1. BN (space group F-43m), Zn on the B site, charge +1, spin 1, about C3v symmetry, nucleus: B with 4 N at 1.52 to 1.57 Å, 1.52 Å from the atom with the most spin, mean of 3 alike: HSE06 (remark: in a test radical the isotropic part was over 25% off the all-electron value) A(¹¹B) principal value (smallest in magnitude) -5.69 MHz, intermediate-magnitude principal value of the ¹¹B hyperfine tensor -6.79 MHz, ¹¹B principal hyperfine component Azz (largest in magnitude) -7.76 MHz, core-polarization correction to the ¹¹B Fermi-contact hyperfine coupling 0.49 MHz